Computed values

We ran HSE06 hybrid DFT on orthorhombic RbNaReH9 [Pnma, #62] and found that its calculated band gap is 6.62 eV.